Calculated properties

formula	symmetry	theory	nearest-neighbour bond length d(Y–Pd) [Å]	nearest-neighbour bond length d(Y–Cu) [Å]
Y₈Pd₂Cu	C2/m	r²SCAN	2.78	2.98